We ran r²SCAN+rVV10 on the (101) tetragonal Zr₂Co₂SnTe surface (P4̄m2) (spin-unpolarized) (remark: may be polar) and found that its specific surface energy is 1.98 J/m². When tetragonal La₅BiTe₄ (I4/mmm) is calculated with r²SCAN+rVV10, the ΔH_f is -1.74 eV atom⁻¹. When chalcopyrite NaPN2 (I-42d) is calculated with HSE06 hybrid DFT, the computed VBM–CBM gap is 6.18 eV. We ran r2SCAN meta-GGA on hexagonal TaNbMoB₆ (P6̄m2) and found that its computed VBM–CBM gap is 0.00 eV. We ran r2SCAN meta-GGA on alpha-mercurous molybdate (C2/c) and found that its total magnetic moment per atom is 0.00 μB/atom. When Mo2SiSe2S4 (P3m1) is calculated with G₀W₀@r²SCAN (with r²SCAN's spin-orbit coupling added), the computed minimum direct band gap (G0W0+SOC) is 1.01 eV and the computed G₀W₀+SOC gap difference E_g(direct) − E_g(fundamental) is 0.00 eV. We ran r2SCAN meta-GGA on the (112̄0) rhombohedral Pb₂SnGeTe₄ surface (R3m) and found that its specific surface energy is 0.29 J/m². When monoclinic In₂Te₃Se₂ (Cc) is calculated with r2SCAN meta-GGA, the ρ is 5.32 g/cm^3, the E_hull (compound itself excluded from the hull) is 61 meV/atom and the cohesive energy per atom is 2.76 eV atom⁻¹.